DFT results

An O atom (bonded to 2 In, 1 Ga and 1 Zn; 3.29 Å from the defect) at an O vacancy holding two H (charge 0; as two H on metals; the missing O was bonded to 2 In, 1 Ga and 1 Zn; nearest metals Ga at 2.1 Å, In at 2.2 Å, Zn at 2.3 Å, In at 2.5 Å and Zn at 3.2 Å) in am-InGaZnO₄ was studied in DFT-r2SCAN (remark: not checked against measurements; a learned potential made the glass; with the core hole its sign may differ), where its initial-state O 1s core-level binding energy shift relative to the O average in the defect-free film equals 0.19 eV and its O 1s BE shift (initial state only, same atom, defective minus pristine) equals -0.03 eV.